Simulation summary

amorphous In-Zn oxide (In:Zn = 1:1), O atom (bonded to 3 In and 1 Zn; 3.35 Å from the defect) at an O vacancy (charge +2; the missing O was bonded to 3 In and 1 Zn; nearest metals Zn at 2.1 Å, In at 2.2 Å, In at 2.5 Å, In at 2.7 Å and Zn at 3.4 Å)
functional: LAK on r²SCAN geometries
remark: such values missed their lab check; a learned potential made the glass
quadrupole coupling C_Q of ¹⁷O: -4.40 MHz

dissociation of adsorbed CH₃C(CH₃)OH into adsorbed CH₃C(CH₃)O and H on Co(0001)
functional: RPBE//rev-vdW-DF2
remark: not checked against measurements
reaction energy (each species adsorbed separately): -0.70 eV

the aqueous equilibrium [Ni(H2O)6]²⁺ + C3H6NO3⁻ ⇌ [Ni(C3H6NO3)(H2O)4]⁺ + 2 H2O, ligand, in any protonation state: L-serinate
functional: r²SCAN-D4/SMD//B3LYP-D4 with no outer waters
remark: the same calculation in ωB97M-V/SMD missed its lab check; the method's mean absolute error on like measurements is 8.8 log units
log10 of the binding constant at 25 °C: 15.1

amorphous In-Ga-Zn oxide (In:Ga:Zn = 2:2:1), Zn atom (neighbours O at 1.91, 1.94, 1.99 and 2.02 Å; nearest metal In at 3.08 Å), defect-free, quenched sample 3
functional: r²SCAN ΔSCF
remark: not checked against measurements; a learned potential made the glass
core-level Zn 2p binding-energy shift (relative to its element's mean in the defect-free film): 0.21 eV

Ti(CH3)Cp adsorbed on N/Ti-terminated TiN(100)
functional: rev-vdW-DF2
net Bader charge on the adsorbate: 0.04 e
work function change on adsorption (one adsorbate per 1.07 nm²): 0.16 eV
highest harmonic wavenumber of the adsorbate: 3151 cm-1

gaseous ZnFI, name: fluoroiodozinc
functional: PBE0-D3(BJ)//ωB97X-D3(BJ)
vertical ionization energy: 10.24 eV

Zn/Ta co-substituted wurtzite GaN with cation-site fractions of 16.7% Zn and 8.33% Ta, zero pressure, single Ga₃₆Zn₈Ta₄N₄₈ SQS realization, uniform (no nucleation or domain walls) switching through the layered hexagonal structure
functional: LDA
remark: not checked against measurements
switching barrier: 364.0 meV per formula unit
energy of the reversed state relative to the start, with the dopants left in place: 1.2 meV per formula unit
spontaneous polarization (half the charge switched along c): 133.9 μC/cm²

unsaturated bond on a Si atom bonded to three other Si atoms, close to the interface of Al₂O₃ on Si(001), 0.9 Å into the Si from interface 1, the upper (001) face of Si against Al2O3, total charge 0, reaction: Si-H + H2O → Si-OH + H2
functional: RPBE
remark: one path at one site in one model; a route with other bond changes is lower; not checked against measurements
energy of the transition state relative to the neutral passivated site alone and H2O in the gas: 2.33 eV

(101) surface of α-cristobalite SiO₂ with 4.9 Q³ silanols/nm², band of the antisymmetric deformation of CH3 bonded to O (2 modes per cell) at the reacting site after the step O-H* + Si(nPr)(OMe)3 → O-Si(nPr)(OMe)2* + MeOH, lateral cell size 1.6 nm²
functional: PBEsol
remark: not checked against measurements; the product may have lower forms; rough, from few k-points
infrared intensity (per cell, summed over both in-plane directions): 20 km/mol

4H-silicon carbide, P_Si–Hᵢ center, Si(h) site, total magnetization 0 μ_B (q = +2) and 1 μ_B (q = +1), metastable structure at q = +2
functional: HSE06
remark: one charge is never the lowest (negative U); the pair isn't bound at some charges; from an extrapolated curve; such values missed their lab check
relaxation energy (charge +1, from the geometry of charge +2): 1.65 eV

the aqueous cleavage of the Ge-H bond of GeH(SiH3)F-H (a cluster model of SiGe) by OH⁻, 3 further explicit waters, etchant at 1 mol/L, associative path
functional: ωB97M-V/C-PCM//B3LYP-D4
remark: this method missed its lab check; ωB97M-V's barriers for Ge and SiGe are far above those from measured etch rates
Gibbs energy barrier at 25 °C (largest rise from the reactants or any minimum reached first): 104.2 kJ/mol
log10 of the Eyring rate per bond in s⁻¹ (25 °C, 1 mol/L of etchant): -5.5

reaction Ru(acac)* + O* → Ru(CH3C(O)CHC(CH2)O)* + OH* on Ru(0001), acac: acetylacetonate
functional: RPBE//rev-vdW-DF2
activation barrier from the separately adsorbed reactants: 1.51 eV

HF-induced splitting of TaO(OH)₂-OTaO(OH)₂ (Ta₂O₅ model cluster) at its Ta–O bond with H₃O⁺ as co-reactant under aqueous conditions, with 3 extra waters treated explicitly, 1 mol L⁻¹ preassembled etchant, metal first coordinates the incoming group
functional: ωB97M-V/SMD//B3LYP-D4
remark: this method missed its lab check; includes the metal's uptake of water; the metal may hold too few waters; forms with a further bridge, which can be much lower, were left out
electronic energy of the reactant complex relative to the separated reactants: -174.8 kJ/mol
electronic energy of the first transition state relative to the separated reactants (Ta-F forms): -163.5 kJ/mol
electronic energy of the first intermediate relative to the separated reactants (with the bond whole and a new group other than water on the metal): -239.4 kJ/mol
electronic energy of the second transition state relative to the separated reactants (2 H transfers): -178.0 kJ/mol
electronic energy of the second intermediate relative to the separated reactants (with the bond whole and a new group other than water on the metal): -209.7 kJ/mol
electronic energy of the third transition state relative to the separated reactants (Ta-O breaks): -169.0 kJ/mol

cobalt disilicide (space group Fm3̄m, cubic), Moᵢ center
functional: r²SCAN
remark: not checked against measurements
formation energy relative to that of Mo's most stable site (extreme Co-rich limit, where a native defect costs no energy): 0.00 eV
formation energy relative to that of Mo's most stable site (extreme Si-rich limit, where a native defect costs no energy): 0.00 eV
formation energy relative to that of Mo's most stable site (chemical potentials midway between their two extremes): 0.00 eV

system of two uncharged Mo atoms in free space, pair energy minus the sum of the isolated-atom energies, lowest state found
functional: scalar-relativistic MP2
remark: not checked against measurements; less sure, as one determinant describes the pair poorly; far from CCSD(T), as second order isn't enough
interaction energy (1.4 Å apart): 13.66 eV
interaction energy (1.5 Å apart): 3.257 eV
interaction energy (1.6 Å apart): -3.754 eV
interaction energy (1.8 Å apart): -9.808 eV

Rh/Rh(111), single adatom at a B-type step with alternating Rh and Sn edge atoms
functional: transition-state theory on RPBE with PBEsol's prefactor
remark: the same calculation in r2SCAN+rVV10 missed its lab check on barriers; the adatom is metastable, as it's lower once it enters or rearranges the surface; the added element's arrangement is assumed; the prefactor is assumed, and may be tenfold off; only a scale, as the barrier is under 3 kT
rate per path of descending the step by exchange (100 °C): 1.2e+11 s⁻¹
rate per path of descending the step by exchange (250 °C): 2.8e+11 s⁻¹
rate per path of descending the step by exchange (400 °C): 4.4e+11 s⁻¹

amorphous InGaZnO4 of low density (5.24 g/cm³), O atom (neighbours In at 2.05 Å (which has 3 O), In at 2.05 Å (5 O), In at 2.14 Å (5 O); 2.2 Å from the defect) at an O vacancy (charge +1; the missing O was bonded to 3 In and 1 Zn; nearest metals In at 1.6 Å, In at 2.0 Å, In at 2.8 Å, Zn at 2.8 Å and Zn at 3.3 Å)
functional: LAK on r²SCAN geometries
remark: not checked against measurements; a learned potential made the glass; this form is never the stable one in HSE06
isotropic ¹⁷O hyperfine coupling: -31.0 MHz
principal ¹⁷O hyperfine value (smallest in size): -19.9 MHz
principal ¹⁷O hyperfine value (middle in size): -20.2 MHz
principal ¹⁷O hyperfine value (largest in size): -52.9 MHz

dizirconium silicide (space group I4/mcm, tetragonal), Siᵢ center
functional: r²SCAN + transition-state theory with r²SCAN vibrations
remark: this method missed its lab check on diffusion in compounds
log10 of the defect's own diffusion coefficient in cm²/s at 300 °C (along c): -6.9

c-silicon, Zn_Si–Liᵢ center, total magnetic moment 1 μB for q = 0 and 0 μB for q = -1
functional: DD-r²SCAN
transition level above valence band (0/-1): 0.24 eV
transition level below conduction band (0/-1): 0.91 eV

gaseous AsH2(NMe2), name: (dimethylamino)arsine
functional: r²SCAN-D4//ωB97X-D3(BJ)
remark: not checked against measurements
vertical ionization energy: 8.33 eV
adiabatic ionization energy: 7.50 eV

surface step H₂O* + Br* ⟶ HBr* + OH* on Mo₃Si(110) terminated by Si
functional: harmonic transition-state theory on r²SCAN+rVV10//rev-vdW-DF2
remark: the same calculation in rev-vdW-DF2 missed its lab check on barriers
log10 of the forward rate constant in s⁻¹ (200 °C, per site at unit coverages): 5.8
log10 of the forward rate constant in s⁻¹ (300 °C, per site at unit coverages): 7.0
log10 of the forward rate constant in s⁻¹ (400 °C, per site at unit coverages): 7.8
log10 of the backward rate constant in s⁻¹ (300 °C, per site at unit coverages): 11.9

gas-phase reaction cyclo[C(CH(CH3)2)CH2CH2CH(CH3)CH2CH] → cyclo[C(CHCH3)CH2CH2CH(CH3)CH2CH] + CH3
functional: a collision-limit estimate on ωB97M(2)//PBE0-D3(BJ) with Lindemann falloff
remark: not checked against measurements
log10 of an upper bound on the rate constant in s⁻¹ (300 °C, in 100 Pa of N2): -9.7

magnesium substituting for aluminum at the 180-degree domain wall on (101̄0) in wurtzite AlN, zigzag wall with the IDB* structure, biaxial strain ⊥ c = +4%, q = -1, wall area 94 Å²/defect, wall planarity enforced during motion
functional: HSE06 on r²SCAN+rVV10 geometries
remark: not checked against measurements
barrier for the same area of wall without the defect: 1.975 eV

asymmetrical [110] tilt boundary (0 0 1)∥(2̄ 2 1) (70.5° misorientation) in NiAl with the CsCl structure
functional: r²SCAN
remark: not checked against measurements
grain boundary energy: 0.65 J/m²